When monoclinic Sn6In6P2N (C2/m) (on the lattice of Ti6In6P2N) is calculated with DFT (PBEsol), the density of electronic states g(E) within roughly 0.4 eV on either side of the Fermi level is 0.342 states/eV per atom. When orthorhombic Ta5B6 (Cmmm) is calculated with DFT (PBEsol), the density of electronic states g(E) within roughly 0.4 eV on either side of the Fermi level is 0.254 states/eV per atom. We ran r2SCAN meta-GGA on Ti6O (P-31c) (+3.6% biaxial strain in the (10-10) plane) and found that its density of electronic states g(E) within roughly 0.4 eV on either side of the Fermi level is 0.828 states/eV per atom, its E_strain is 22.98 meV/atom and its average in-plane normal stress (+ tensile, − compressive) is 7.198 GPa. We ran LAK on rhombohedral Hf2TaCo9 (R-3m) (+2.25% biaxial strain in the (0001) plane) and found that its density of electronic states g(E) within roughly 0.4 eV on either side of the Fermi level is 1.357 states/eV per atom. When hexagonal Pt2Zn4GaSi (P-6m2) is calculated with TM, the density of electronic states g(E) within roughly 0.4 eV on either side of the Fermi level is 0.175 states/eV per atom. We ran r2SCAN meta-GGA on Ir3RuO8 (Immm) (+3% uniaxial strain along [100], other dimensions held) and found that its density of electronic states g(E) within roughly 0.4 eV on either side of the Fermi level is 0.474 states/eV per atom and its tension-positive uniaxial stress is 18.45 GPa. We ran r2SCAN meta-GGA on triclinic Zr4Pt2NiPd (P1) and found that its density of electronic states g(E) within roughly 0.4 eV on either side of the Fermi level is 0.745 states/eV per atom. We ran LDA+SOC on orthorhombic TaNb2MoS8 (Pmm2) and found that its density of electronic states g(E) within roughly 0.4 eV on either side of the Fermi level is 0.587 states/eV per atom.